We ran r2SCAN on a Mo substitutional on Si in zircon (ZrSiO4) and found that its distance from the Mo atom to its nearest neighbour, O (charge -1) is 1.91 Å, its displacement of the Mo atom from the lattice site (charge -1) is 0.00 Å, its distance from the Mo atom to its nearest neighbour, O (charge -3) is 1.98 Å, its displacement of the Mo atom from the lattice site (charge -3) is 0.68 Å, its distance from the Mo atom to its nearest neighbour, O (charge -4) is 1.98 Å and its displacement of the Mo atom from the lattice site (charge -4) is 0.76 Å.